Simulation summary

Hf3TaSe7Te (P3m1, No. 156), neutral Ta interstitial (Ta_i), 36-atom cell, from the pure elements by GGA-PBE (remark: doubtful: it includes the strain energy of another functional's geometry) => formation enthalpy 1.4 eV
SnGeSi10 (Cm, No. 8), neutral Ge interstitial (Ge_i), 36-atom cell, from the pure elements by GGA-PBEsol (remark: doubtful) => formation enthalpy 2.9 eV
SnPb3Te4 (Pm-3m, No. 221), neutral vacancy on the Pb sublattice (V_Pb), 32-atom cell, from the pure elements by GGA-PBEsol => formation enthalpy 1.8 eV
Bi4S3Te3 (P-1, No. 2), neutral vacancy on the S sublattice (V_S) (6-fold site), 30-atom cell, from the pure elements by r2SCAN+D3(BJ)-ATM (remark: doubtful: it includes the strain energy of another functional's geometry) => formation enthalpy 2.2 eV
GeSb2Te4 (R3m), neutral Te vacancy (next to 3 Ge), 28-atom cell, from the pure elements by rev-vdW-DF2 => formation enthalpy 2.1 eV
MoN (molybdenum mononitride) (P6_3/mmc, No. 194), neutral vacancy on the N sublattice (V_N), 32-atom cell, N-rich by LDA (remark: doubtful: it includes the strain energy of another functional's geometry) => formation enthalpy 2.3 eV
β-silicon nitride (P6_3/m, No. 176), neutral vacancy on the Si sublattice (V_Si), 28-atom cell, N-rich by vdW-DF (remark: doubtful: it includes the strain energy of another functional's geometry) => formation enthalpy 7.9 eV
InGaNAs (R3m, No. 160), neutral vacancy on the Ga sublattice (V_Ga), 28-atom cell, from the pure elements by MACE-MPA-0 (machine-learned potential) => formation enthalpy 2.5 eV
TaC (P63mc), neutral C vacancy (site 1 of 2), 32-atom cell, C-rich by GGA-PBEsol => formation enthalpy 1.3 eV
NaCuSe (P4/nmm), neutral Na vacancy, 24-atom cell, from the pure elements by RPBE (remark: doubtful: it includes the strain energy of another functional's geometry) => formation enthalpy 1.3 eV
BiScSeTe2, neutral antisite Se on the Te sublattice (Se_Te) (next to 2 Bi and 1 Sc) in a sheet, 20-atom cell, from the pure elements by revTPSS (remark: doubtful: it includes the strain energy of another functional's geometry) => formation enthalpy -0.5 eV
HfTaN2 (Amm2, No. 38), neutral vacancy on the N sublattice (V_N) (site 1 of 2), 36-atom cell, from the pure elements by r²SCAN (remark: doubtful: it includes the strain energy of another functional's geometry) => formation enthalpy 3.1 eV
HfSnS4 (Imma), neutral H interstitial, 24-atom cell, from the pure elements by RPBE (remark: doubtful: it includes the strain energy of another functional's geometry) => formation enthalpy 0.4 eV
D023 zirconium trialuminide (I4/mmm, No. 139), neutral antisite Zr on the Al sublattice (Zr_Al) (site 2 of 3), 32-atom cell, Zr-rich by GGA-PBEsol => formation enthalpy 0.2 eV
GeSi13 (R3m, No. 160), neutral vacancy on the Si sublattice (V_Si) (site 3 of 13), 42-atom cell, Si-rich by GGA-PBEsol (remark: doubtful: it includes the strain energy of another functional's geometry) => formation enthalpy 3.5 eV
Si5P6O25 (R-3, No. 148), neutral vacancy on the Si sublattice (V_Si) (site 3 of 3), 36-atom cell, from the pure elements by r²SCAN (remark: doubtful: it includes the strain energy of another functional's geometry) => formation enthalpy 16.0 eV
Hf3TiN4 (Pm-3m, No. 221), neutral interstitial H atom (H_i), 32-atom cell, from the pure elements by SevenNet-l3i5 (machine-learned potential) => formation enthalpy 1.3 eV
Ga2Te5 (digallium pentatelluride) (I4/m, No. 87), neutral interstitial H atom (H_i), 28-atom cell, Te-rich by GGA-PBEsol => formation enthalpy 1.1 eV
Li2MgPb (Fm-3m, No. 225), neutral vacancy on the Pb sublattice (V_Pb), 32-atom cell, from the pure elements by GGA-PBEsol (remark: doubtful) => formation enthalpy 1.8 eV
CuP2 (copper diphosphide) (P2_1/c, No. 14), neutral vacancy on the P sublattice (V_P) (4-fold site), 24-atom cell, P-rich by GGA-PBEsol => formation enthalpy 2.4 eV
rutile-type calcium bromide, neutral vacancy on the Br sublattice (V_Br), 24-atom cell, Br-rich by GGA-PBE (remark: doubtful: it includes the strain energy of another functional's geometry) => formation enthalpy 4.4 eV
AlB2-type yttrium diboride, neutral vacancy on the Y sublattice (V_Y), 24-atom cell, Y-rich by MACE-MPA-0 (machine-learned potential) => formation enthalpy 3.7 eV
HfZr2TiN4 (R3m, No. 160), neutral interstitial B atom (B_i), 32-atom cell, from the pure elements by PET-MAD-S 1.6 (machine-learned potential) => formation enthalpy 4.7 eV
Ga2Al3AsSb4 (Cm, No. 8), neutral antisite As on the Al sublattice (As_Al) (site 2 of 3), 30-atom cell, from the pure elements by PBEsol+D3 (remark: doubtful: it includes the strain energy of another functional's geometry) => formation enthalpy 1.5 eV